Calculated properties

compound; system; theory; remark; mean ICOHP in the starting surface of the titanium–oxygen back bonds that remain intact, surface Ti subsequently bonded to 1 added S [eV]; bond-averaged ICOHP for intact back bonds from surface Ti with 1 added S to neighboring O, after modification [eV]
initially bare tetragonal SrTiO3(001), TiO2-ended, after replacing 14.9 O per nm² by S; 1.21 nm² cell; r²SCAN+rVV10; "a rebuilt layer, which a real surface needn't reach; from a provisional projection"; -4.60; -4.51